Calculated properties

hydroxylated monoclinic ZrO2 (-111) surface with a bridging OH density of 4.5 nm⁻², reaction Ru(acac)3 → Ru(acac)2* + acac* (Ru(acac)3 = tris(acetylacetonato)ruthenium), surface cell area 1.33 nm², p = 10 Pa by transition-state theory on rev-vdW-DF2//r²SCAN+rVV10 (remark: this method missed its lab check on sticking probabilities; a lower, reacted state exists; with estimated vibrations) → log10(k/s⁻¹) from the adsorbed state at 250 °C 2.0
amorphous HfO2 with 6.7×10¹⁴ OH/cm², reaction O-[C5H10F3Si]* + Hf(NMe2)4 → O-Hf(NMe2)3* + [C5H10F3Si]NMe2 (Hf(NMe2)4 = tetrakis(dimethylamido)hafnium) at a full inhibitor layer of (dimethylamino)dimethyl(3,3,3-trifluoropropyl)silane (bound by SiMe2(C2H4CF3)(NMe2) + H* → SiC5H10F3* + C2H7N; 1.7 per nm²), surface cell area 1.19 nm², p = 10 Pa by transition-state theory on ωB97M-V//r²SCAN+rVV10 (remark: not checked against measurements; an unconfirmed saddle; one patch of a glass that a learned potential made; other bonds change too; with estimated vibrations) → log10(k/s⁻¹) from the adsorbed state at 250 °C -6.6
amorphous SiO2 with a methylated surface, used as a model of SiOCH, having 2.8 Si-CH3 and 1.4 OH per square nanometer, reaction O-H* + Ru(EtCp)(dmpd) → O-Ru(EtCp)* + Hdmpd (Ru(EtCp)(dmpd) = (2,4-dimethylpentadienyl)(ethylcyclopentadienyl)ruthenium) at a full inhibitor layer of acetic acid (bound by AcOH + OH* → C2H3O2* + H2O; 0.7 per nm²), surface cell area 1.45 nm², p = 10 Pa by transition-state theory on optB88-vdW//r²SCAN+rVV10 (remark: not checked against measurements; from a constrained structure, not a true saddle; one patch of a glass that a learned potential made; the slab may have a lower form; the top may be a constrained point on the way into the layer; with estimated vibrations) → log10(k/s⁻¹) from the adsorbed state at 250 °C -0.3
bare Cu(111), reaction Co(CO)3(NO) → Co(CO)3* + NO* at a full inhibitor layer of aniline (bound by aniline → C6H6N* + ½ H2; 5.4 per nm²), 1.48 nm² cell, gas at 10 Pa by transition-state theory on rev-vdW-DF2//r²SCAN+rVV10 (remark: not checked against measurements; a structure isn't fully relaxed; a surface atom is drawn up, over an unknown barrier; from a constrained structure, not a true saddle; with estimated vibrations) → log10(k/s⁻¹) from the adsorbed state at 250 °C -40.9
clean W(110), reaction Hf(OiPr)4 → Hf(OiPr)3* + OiPr* (Hf(OiPr)4 = tetraisopropoxohafnium) at a full inhibitor layer of aniline (bound by aniline → C6H6N* + ½ H2; 2.7 per nm²), surface cell area 1.48 nm², p = 10 Pa by transition-state theory on optB88-vdW//r²SCAN+rVV10 (remark: not checked against measurements; with estimated vibrations) → log10(k/s⁻¹) from the adsorbed state at 250 °C -4.8
NH2/NH-terminated amorphous Si3N4 (4.3 NH2/nm², 4.3 NH/nm²), reaction N-H* + Hf(NMe2)4 → N-Hf(NMe2)3* + HNMe2 (Hf(NMe2)4 = tetrakis(dimethylamido)hafnium) at a full inhibitor layer of octylphosphonic acid (bound by OctPO3H2 + NH2* → PC8H18O3* + NH3; 4.3 per nm²), less one molecule per cell,, surface cell area 1.16 nm², p = 10 Pa by transition-state theory on rev-vdW-DF2//r²SCAN+rVV10 (remark: not checked against measurements; from a constrained structure, not a true saddle; its edge-sharing tetrahedra may be unusually reactive; one patch of a glass that a learned potential made; the reference layer relaxed to a lower form; the slab has a lower form; with estimated vibrations) → log10(k/s⁻¹) from the adsorbed state at 250 °C -44.8
bare Ru(0001), reaction [C5H14NSi]* + Ru(dmpd)2 → dmpd* + [C5H14NSi]Ru(dmpd)* (Ru(dmpd)2 = bis(2,4-dimethylpentadienyl)ruthenium) at a full inhibitor layer of (dimethylamino)trimethylsilane (bound by SiMe3(NMe2) → SiC5H14N* + ½ H2; 1.9 per nm²), 1.57 nm² cell, gas at 10 Pa by transition-state theory on optB88-vdW//r²SCAN+rVV10 (remark: not checked against measurements; from a constrained structure, not a true saddle; with estimated vibrations) → log10(k/s⁻¹) from the adsorbed state at 250 °C -20.0
bare TiN(100) surface, reaction [C2H5S2]* + MoCl5 → Cl* + [C2H5S2]MoCl4* at a full inhibitor layer of 1,2-ethanedithiol (bound by ethanedithiol → C2H5S2* + ½ H2; 3.4 per nm²), surface cell area 1.78 nm², p = 10 Pa by transition-state theory on rev-vdW-DF2//r²SCAN+rVV10 (remark: not checked against measurements; its electronic state is in doubt; the adsorbed precursor is ionized, so this holds only at about one per cell; the reference layer relaxed to a lower form; with estimated vibrations) → log10(k/s⁻¹) from the adsorbed state at 400 °C 5.0
hydroxylated h-La2O3(0001) with 10.0 OH nm⁻², reaction O-H* + Ru(EtCp)2 → O-Ru(EtCp)* + EtCpH (Ru(EtCp)2 = bis(ethylcyclopentadienyl)ruthenium) at a full inhibitor layer of aniline (bound by aniline + OH* → C6H6N* + H2O; 3.3 per nm²), surface cell area 1.20 nm², p = 10 Pa by transition-state theory on optB88-vdW//r²SCAN+rVV10 (remark: not checked against measurements; from a constrained structure, not a true saddle; the slab has a lower form; the surface has many forms, and lower ones may exist; with estimated vibrations) → log10(k/s⁻¹) from the adsorbed state at 250 °C -40.0
amorphous MoO3 with 4.1 OH per nm² (a model of molybdenum's native oxide), reaction Ru(tmm)(CO)3 → Ru(tmm)(CO)2* + CO (Ru(tmm)(CO)3 = tricarbonyl(trimethylenemethane)ruthenium) at a full inhibitor layer of butanethiol (bound by BuSH + OH* → C4H9S* + H2O; 4.1 per nm²), less one molecule per cell,, 1.46 nm² cell, gas at 10 Pa by transition-state theory on rev-vdW-DF2//r²SCAN+rVV10 (remark: not checked against measurements; from a constrained structure, not a true saddle; one patch of a glass that a learned potential made; with estimated vibrations) → log10(k/s⁻¹) from the adsorbed state at 250 °C -7.7
4H-SiC(0001):H (one Si–H bond per topmost Si), reaction Si-H* + Mo(PhEt)2 → Si-Mo(PhEt)(PhEt·H)* (Mo(PhEt)2 = bis(ethylbenzene)molybdenum), surface cell area 0.98 nm², p = 10 Pa by transition-state theory on rev-vdW-DF2//r²SCAN+rVV10 (remark: this method missed its lab check on sticking probabilities; a higher saddle may lie on the way; a lower path may exist; crowded by its periodic images; on the hexagonally stacked one of this polytype's two terraces; other bonds change too; with estimated vibrations) → log10(k/s⁻¹) from the adsorbed state at 250 °C -16.5
Si0.5Ge0.5(100)-(2×1) slab with one H adsorbed on each atom of the surface dimers, reaction Ge-H* + MoOCl4 → Ge-Cl* + MoHOCl3, surface cell area 1.22 nm², p = 10 Pa by transition-state theory on optB88-vdW//r²SCAN+rVV10 (remark: r2SCAN+rVV10 missed its lab check on sticking probabilities; an electron probably moves on adsorption; one random arrangement of the alloy; with estimated vibrations) → log10(k/s⁻¹) from the adsorbed state at 250 °C 4.6
OH-terminated wz-CoO(0001), 5.7 bridge-bonded OH per nm², a model for cobalt's native oxide, reaction HfCp2Me2 → Hf(C5H5)2Me* + Me* (HfCp2Me2 = bis(cyclopentadienyl)dimethylhafnium), surface cell area 1.40 nm², p = 10 Pa by transition-state theory on optB88-vdW//r²SCAN+rVV10 (remark: r2SCAN+rVV10 missed its lab check on sticking probabilities; a lower path may exist; this method nearly closes the oxide's gap) → log10(k/s⁻¹) from the adsorbed state at 250 °C 8.0
amorphous Al2O3 with 7.2×10¹⁴ OH/cm², reaction [C2H3O2]* + MoO2(acac)2 → acac* + [C2H3O2]MoO2(acac)* (MoO2(acac)2 = bis(acetylacetonato)dioxomolybdenum) at a full inhibitor layer of acetic acid (bound by AcOH + OH* → C2H3O2* + H2O; 5.4 per nm²), less one molecule per cell,, surface cell area 1.11 nm², p = 10 Pa by transition-state theory on HSE06-D3(BJ)//r²SCAN+rVV10 (remark: not checked against measurements; from a constrained structure, not a true saddle; one patch of a glass that a learned potential made; the reference layer relaxed to a lower form; the slab has a lower form; with estimated vibrations) → log10(k/s⁻¹) from the adsorbed state at 250 °C -13.6
bare C54-TiSi2(001), reaction Hf(NMe2)4 → C8H23HfN4* + H* (by C-H scission; Hf(NMe2)4 = tetrakis(dimethylamido)hafnium) at a full inhibitor layer of butanethiol (bound by BuSH → C4H9S* + H*; 5.1 per nm²), 1.57 nm² cell, gas at 10 Pa by transition-state theory on r²SCAN+rVV10 (remark: not checked against measurements; a higher saddle may lie on the way; an unconfirmed saddle; the slab has a lower form; with estimated vibrations) → log10(k/s⁻¹) from the adsorbed state at 250 °C -22.4, log10 of the fraction of impinging molecules that react at 250 °C -36.9